Calculated properties

TASK predicts that C on Ga's site with added H near the interface of Al2O3 on GaN(0001) (1.3 Å into the GaN from interface 1, the Ga face, (0001), of GaN against Al2O3) (remark: one site in one model; the passivant doesn't stay bonded at the defect; includes a wider rearrangement of the stack; the same calculation in HSE06 missed its lab check) has a 0/-2 trap level above the GaN valence band edge of 3.04 eV.
r²SCAN gives an N vacancy near the interface of HfO2 on GaN(0001) (1.5 Å into the GaN from interface 1, the Ga face, (0001), of GaN against HfO2) (remark: one site in one model; the defect moves or rebonds away from this site; includes a wider rearrangement of the stack; the same calculation in HSE06 missed its lab check) a +3/+1 trap level above the GaN valence band edge of 1.07 eV.
r²SCAN predicts that O_i near the Al₂SiO₅/GaN(0001) interface (3.1 Å into the amorphous Al2SiO5 from interface 2, the N face, (000-1), of GaN against Al2SiO5, bonded to 1 Al + 1 O at charge +1, bonded to 1 Al + 1 Si at charge -2) (remark: one site in one model; a metastable level in HSE06; includes a wider rearrangement of the stack; the defect moves or rebonds away from this site; the same calculation in HSE06 missed its lab check) has a -1/-2 trap level above the GaN valence band edge of 0.99 eV.
HSE gives a Ga dangling bond (backed by three N) near the interface of Si3N4 on GaN(1-100) (0.6 Å into the GaN from interface 1) (remark: one site in one model; this method failed its lab check on Si and SiC) a +1/0 trap level above the GaN valence band edge of 3.06 eV, an Ec − E(+1/0), GaN of 0.15 eV, a +1/0 trap level above the valence band edge of amorphous Si₃N₄ of 2.38 eV and an Ec − E(+1/0), amorphous Si₃N₄ of 2.07 eV.
r²SCAN gives a near-interface V_O–H defect in the SiO₂/GaN(11̄00) stack (0.7 Å into the amorphous SiO2 from interface 1) (remark: one site in one model; one charge is only metastable; the passivant doesn't stay bonded at the defect; its depth differs with its charge; the same calculation in HSE06 missed its lab check) a +2/+1 trap level above the GaN valence band edge of -0.61 eV.
HSE gives V_Al near the Al₀.₅Ga₀.₅N/GaN(0001) interface, with the Al₀.₅Ga₀.₅N pseudomorphic (3.5 Å into the Al0.5Ga0.5N from interface 2, the N face, (000-1), of GaN against Al0.5Ga0.5N, at a site bonded to 4 N) (remark: one site in one model; one charge is only metastable; the defect moves or rebonds away from this site; not converged with the cell's size; this method missed its lab check) a +4/+3 trap level above the GaN valence band edge of -0.11 eV, an Ec − E(+4/+3), GaN of 3.32 eV, a +4/+3 trap level above the Al₀.₅Ga₀.₅N valence band edge of 0.31 eV and an Ec − E(+4/+3), Al₀.₅Ga₀.₅N of 3.84 eV.